formula  symmetry  case  functional  remark  result
wurtzite GaN alloyed with Zn and Ti at 16.7% and 16.7% of the cation sites, respectively  -  (0001)-oriented film at +2% epitaxial strain, biaxial, one Ga₃₂Zn₈Ti₈N₄₈ special quasirandom structure, uniform switching through the hexagonal layered (h-BN-type) phase  DFT (LDA)  the same calculation in r2SCAN+rVV10 missed its lab check; real films switch at far lower fields  intrinsic coercive field from max. dE/dP along the path, forward switching 24.6 MV/cm; homogeneous-switching coercive field from the path's steepest slope, backward 24.3 MV/cm
the aqueous oxidation of the Ge-Ge bond of Ge(OH)2-Ge on an edge of a ten-atom cage cut from germanium and capped with H, as on a (100) face (a cluster model of germanium) by HO2⁻  -  3 further explicit waters, etchant at 1 mol/L, multistep oxidation  LC-ωPBE-D3(BJ)/SMD//B3LYP-D4  this method missed its lab check  free energy of the pre-reaction complex with respect to the isolated reactants at 25 °C 4.8 kJ mol⁻¹; first transition-state free energy referenced to the reactants at infinite separation (germanium–oxygen bond formation, 25 °C) 38.7 kJ mol⁻¹; ΔG(INT) vs. separated reactants (adduct, 25 °C) 20.0 kJ mol⁻¹; free energy of the second transition state (Ge–O bond forming, Ge–Ge and O–O bonds breaking, hydrogen transfer) with respect to the isolated reactants at 25 °C 94.0 kJ mol⁻¹; ΔG of the product complex vs. separated reactants (25 °C) -354.6 kJ mol⁻¹
reaction of H₃O⁺(aq) with the SiO₂ model cluster Si(OH)F₂-OSiH₃ that hydrolyzes the Si–O bond  -  1 explicit waters beyond the reactants, c(etchant) = 1 mol/L, associative  ωB97M-V/SMD//B3LYP-D4  this method missed its lab check; with so few waters the separated reactants lie too high, so the etchant seems too reactive  ΔG of the product complex vs. separated reactants (25 °C) 51.4 kJ mol⁻¹
Al_Ga substitutional defect near the Al₂O₃/GaN(0001) interface  -  6.1 Å into the GaN from interface 1, the Ga face, (0001), of GaN against Al2O3, at a site bonded to 4 N, Fermi level at the VBM of GaN, against fcc Al and α-Ga  hybrid DFT (HSE06)  one site in one model; a hybrid's energy for a metal is a doubtful reference; not checked against measurements  E_form(q = 0) -1.86 eV
IrSi  Pnma  vacancy-mediated migration of germanium, substitutional on the Si site, paired with a Si vacancy, b < a < c setting, chemical potentials limited by the elemental phases or spontaneous vacancy formation, competing compounds neglected  RPBE on r2SCAN geometries  the same calculation in r2SCAN missed its lab check; diffusion in real samples may be far faster  Ea for diffusion, equilibrium cv, Ir-rich 3.04 eV; Ea for diffusion, equilibrium cv, Si-rich 4.37 eV
interstitial Ta solute atom in hydrogen-containing amorphous silicon nitride (SiN:H, 20% H)  -  charge +1, Fermi level at the gap centre, ⟨lowest-energy site⟩ averaged over the simulation cells  DD-PBE0 on r2SCAN geometries  not checked against measurements; the glass is a bond-switching model; the glass settled further in some cells  E_sol vs. isolated Ta atom -5.89 eV
TiSi₂  Cmcm  tantalum at the titanium position  DFT (r2SCAN)  -  QTAIM atomic charge q(Ta) 0.96 e; local magnetic moment on Ta 0 μ_B; Ω_rel 1.7 Å³; shortest tantalum-silicon distance 2.61 Å; shortest tantalum-titanium distance 3.33 Å
CH₃CH(CH₃)OH(ads) → CH₃CH(CH₂)OH(ads) + H(ads) on MeCp-covered Rh(111) (1.9 MeCp/nm²)  -  simulation cell of 1.57 nm² in the surface plane  harmonic transition-state theory on RPBE//rev-vdW-DF2  may be too fast, as any rise to the separated fragments isn't counted; the reactant is unbound in this method, so this means little  log10 of the rate constant of the forward reaction in s⁻¹ at 200 °C 0.6; log10 of the rate constant of the forward reaction in s⁻¹ at 300 °C 2.7; log10 of the rate constant of the forward reaction in s⁻¹ at 400 °C 4.1
Si–N bond rupture upon HF attack on the silicon nitride model compound Si(OH)₃-NH₂ in aqueous media  -  extra explicit waters: 2, etchant: 1 M, mechanism: associative  ωB97M-V/C-PCM//B3LYP-D4  this method missed its lab check  free energy of the pre-reaction complex with respect to the isolated reactants at 25 °C 5.9 kJ mol⁻¹; first transition-state free energy referenced to the reactants at infinite separation (silicon–fluorine bond formation, 25 °C) 21.9 kJ mol⁻¹; ΔG(INT) vs. separated reactants (adduct, 25 °C) -43.3 kJ mol⁻¹; free energy of the second transition state (Si–N bond breaking) relative to the isolated reactants at 25 °C -20.2 kJ mol⁻¹; ΔG of the product complex vs. separated reactants (25 °C) -49.0 kJ mol⁻¹
zinc-blende InP  F-43m  Si on In's site next to a vacancy of In, charge -1, spin 1/2, about C1 symmetry, nucleus: P with 4 In at 2.56 to 2.57 Å, 4.09 Å from the atom with the most spin  hybrid DFT (HSE06)  -  spin-up minus spin-down electron count in the atom's Voronoi cell 0.040 electrons; site-projected net spin of s character (PAW sphere) 0.002 electrons; atomic p spin population ρp (PAW sphere) 0.023 electrons
F/AlN(0001) at θ = 0.75 F per surface Al  -  surface Al atom (bonded to 3 N; 1.8 Å below the adsorbate-free surface's top heavy atom) beside intact adsorbed EtSH, coverage = 1.00/nm2  r2SCAN ΔSCF on r2SCAN+rVV10 geometries  its lab check passed, but had no case like this; the slab has an unscreened polarization field; a bond of the surface opens  Al 2p3/2 XPS shift due to final-state effects, measured from the substrate's own peak 0.11 eV
α-Al₂O₃  R3̄c  carbon at the aluminum position adjacent to calcium at the aluminum position, charge -1, spin 1/2, about C1 symmetry, nucleus: Ca with 6 O at 2.06 to 2.37 Å, part of the defect, 3.18 Å from the atom with the most spin  hybrid DFT (HSE06)  -  quadrupole coupling constant e²qQ/h of ⁴³Ca -4.29 MHz; asymmetry parameter η 0.23; spin-up minus spin-down electron count in the atom's Voronoi cell 0.003 electrons; site-projected net spin of s character (PAW sphere) 0.001 electrons; atomic d spin population ρd (PAW sphere) 0.003 electrons
bilayer of ZrSSe (S-Zr-Se from the bottom) on ZrSSe (Se-Zr-S from the bottom) midway between AcB CaB and AcB AbC stacking  -  site letters run upward through the stack, cations lowercase and anions uppercase  rev-vdW-DF2  not checked against measurements; sensitive to the choice of valence shells  energy relative to AcB CaB stacking 11.95 meV per unit cell; vertical distance between the nearest atomic planes of adjacent layers 3.072 Å
Ga-Zn-O in the amorphous phase (Ga:Zn at. ratio 1:5)  -  Zn atom (bonded to 4 O; 3.49 Å from the defect) at interstitial H (charge +1; as a hydroxyl; nearest metals Zn at 2.4 Å, Zn at 2.6 Å, Zn at 3.1 Å, Ga at 3.1 Å and Zn at 3.1 Å)  DFT (r2SCAN)  such values missed their lab check; a learned potential made the glass  ⁶⁷Zn C_Q 39.8 MHz; electric field gradient asymmetry parameter 0.30
Pb-doped Σ9 (114)[11̄0] symmetric tilt grain boundary in bcc Mo  -  solute coverage of one atom per 0.84 nm²  DFT (r2SCAN)  not checked against measurements  FS segregation energy with the solute staying at the site exposed by cleavage, substitutional site in bulk Mo as zero (negative = bound) -3.68 eV
(0001) face of beta-Si₃N₄ carrying 6.0 OH sites and 6.0 NH sites per nm²  -  band of the antisymmetric Si-O stretch of O bonded to two Si (one mode per cell) at the reacting site after the step O-H* + SiMe3(NMe2) → O-SiMe3* + HNMe2, lateral cell size 1.5 nm²  r2SCAN+rVV10  such values missed their lab check in r2SCAN+rVV10; the product may have lower forms  harmonic frequency 1054 cm^-1; ν̃_harm with H replaced by ²H 1051 cm^-1
ferroelectric Pca2_1 Hf₀.₅Zr₀.₅O₂(001) film sandwiched between Mo(110) electrodes under short-circuit conditions  -  8 cation planes thick, ordered alloy, bcc Mo strained to fit the film, abrupt single-domain model, polarization counted from cubic fluorite, with Ta in place of the metal of the electrode's first plane at its top interface, at the top electrode  TASK on r2SCAN+rVV10 geometries  the same calculation in r2SCAN+rVV10 missed its lab check; includes any change in the interface's bonding  n-type SBH difference between polarization states (away from minus toward the electrode) 0.10 eV
6-atom Co cluster on bare CoSi2(111), ending in a Si-Co-Si trilayer  -  most stable cluster geometry obtained, surface reaction not included  r2SCAN+rVV10  this method missed its lab check; a larger cell may hold a lower, longer shape; the flat form isn't level  energy per atom to break the cluster up completely into isolated adatoms on the surface -0.72 eV; detachment energy of one atom to an isolated adatom -0.52 eV; binding energy per atom relative to free atoms (positive = bound) 4.80 eV; dissociation energy into adsorbed 4-atom and 2-atom clusters -0.61 eV; dissociation energy into adsorbed 3-atom and 3-atom clusters -0.80 eV
gas-phase reaction of Pt(acac)2 with SiHCl₃ to form Pt(SiCl₃)(acac) and acetylacetone (Hacac)  -  Hacac: acetylacetone (enol), acac: acetylacetonate  ωB97X-D3(BJ)  -  entropy change at 298 K and 1 bar from the separated reactants to the singlet activated complex of step 1 of 2 -159.9 J/(mol K); zero-point vibrational energy (ZPVE) of the transition state relative to the separated reactants for singlet step 1 of 2 -4.0 kJ mol⁻¹
TaB₂  P6/mmm  rhenium interstitial  DFT (r2SCAN)  not checked against measurements; the ideal crystal is unstable in this method; it pushes an atom of B off its site  heat of solution of Re from bulk rhenium 8.31 eV
amorphous Ta₂O₅ surface at a coverage of 4.7 OH per nm²  -  surface Ta atom (bonded to 5 O, and to O of the adsorbate; 3.7 Å below the adsorbate-free surface's top heavy atom) beside intact adsorbed acetic acid, coverage = 0.79/nm2  r2SCAN+rVV10  one small patch, and a learned potential made the glass; the surface is metastable, as it has a lower form; at best metastable, as a reacted form is lower  shortest Ta–O bond 1.87 Å; longest Ta–O bond length 2.02 Å; Ta(surface)-O(adsorbate) bond distance 2.27 Å
CH₂CCHCC(ads) on NiAl(100) with Al termination  -  -  rev-vdW-DF2  this method missed its lab check  formation energy w.r.t. CH₄(g) + H₂(g) 5.76 eV
Al_C at a C dangling-bond site backed by three Si atoms near the SiO₂/4H-SiC{0001} interface  -  d = 0.9 Å into 4H-SiC, interface 2: SiO₂/C-face 4H-SiC(0001̄)  DFT (r2SCAN)  one site in one model; a metastable level in HSE06; includes a wider rearrangement of the stack; its depth differs with its charge; the same calculation in HSE06 missed its lab check  (+4/+3) charge transition level above the VBM of 4H-SiC 0.06 eV; (+3/+2) charge transition level above the VBM of 4H-SiC 0.30 eV
interstitial O in amorphous InGaZnO4 of low density (5.24 g/cm³)  -  mean over sites  DFT (r2SCAN)  a learned potential made the glass; not checked against measurements; it may sooner change its charge at some sites; a lower hop is often missed; the sites that gave a value needn't be typical  lowest single-hop barrier (charge -2, the spare oxide ion moves on) 0.85 eV
Se at the coincidence interface of Cu(111) with Ru(0001)  -  most stable site, one solute atom per 0.72 nm², matched at 13:12 surface cells, rotated by 16.1°, Ru strained by -2.7% and -2.7%  DFT (r2SCAN)  an idealized interface, with no sites tried inside the Ru  solute-to-nearest-Ru distance for the Se solute 2.45 Å; solute-to-nearest-Cu distance for the Se solute 2.46 Å; Bader charge of the Se solute -0.46 e; Se solute Voronoi volume 13.1 Å³
MgO  Fm-3m  Sc on Mg's site next to Sc on Mg's site, charge 0, spin 1, about D2h symmetry, nucleus: Mg with 6 O at 2.08 to 2.15 Å, 2.95 Å from the atom with the most spin, mean of 4 alike  DD-PBE0 on HSE06 geometries  the isotropic part lacks core polarization  isotropic hyperfine constant a(²⁵Mg) -0.06 MHz; anisotropic ²⁵Mg hyperfine coupling constant b (A∥ = a + 2b) -0.24 MHz
4H-SiC  P6₃mc  oxygen at the carbon position adjacent to titanium at the silicon position, 4H polytype, charge -1, spin 1/2, on the hexagonal site of C and the quasi-cubic site of Si, about Cs symmetry, nucleus: Si with 4 C at 1.85 to 1.89 Å, 2.93 Å from the atom with the most spin, mean of 2 alike  PBEsol on HSE06 geometries  -  spin-up minus spin-down electron count in the atom's Voronoi cell 0.020 electrons
alpha-GaN  -  sulfur at the nitrogen position adjacent to a gallium monovacancy, charge +1, spin 3/2, about C3v symmetry, nucleus: S with 3 Ga at 2.29 Å, part of the defect, 3.04 Å from the atom with the most spin  r2SCAN on HSE06 geometries  the ground state is unsure  CQ(³³S) -0.66 MHz; spin-up minus spin-down electron count in the atom's Voronoi cell 0.117 electrons
3C-SiC (F-43m) at a substitutional Pb doping level of 7.6×10²⁰/cm³ (1.56% of C sites)  -  periodically doped with neutral impurities, r2SCAN cell parameters from before doping, excluding SOC  DFT (r2SCAN)  not checked against measurements  calculated band gap Eg of the undoped host 1.720 eV
hexagonal La₂O₃  P3̄m1  germanium at the lanthanum position adjacent to an oxygen self-interstitial, charge -1, C1 but nearly Cs symmetry, local vibrational mode: the 2nd highest of 5, mostly of atoms other than the defect's O  DFT (r2SCAN)  its lab check passed, but had no case like this; the structure may be metastable in r2SCAN; the structure changed as it relaxed  harmonic vibrational frequency 673 cm^-1
ZrSiO4  I41/amd  interstitial Ru  DFT (r2SCAN)  -  nearest-neighbor Ru-O distance (charge state -2) 2.06 Å
a-SiO₂ at a surface coverage of 4.1 OH/nm²  -  reaction O-H* + O-Y(MeCp)2* → (O)2Y(MeCp)* + MeCpH (later ligand exchange; following O-H* + Y(MeCp)3 → O-Y(MeCp)2* + MeCpH; the grafted Y is bonded to one O and one OH of the surface), periodic cell with a 1.45 nm² cross section  r2SCAN+rVV10  not checked against measurements; one patch of a glass that a learned potential made  reaction energy ΔE with the products at infinite separation 1.89 eV; E_rxn to the separated products, at the best site found 1.24 eV; reaction energy with the products still adsorbed 0.01 eV; energy cost of releasing the product molecule from the surface into the gas phase 1.89 eV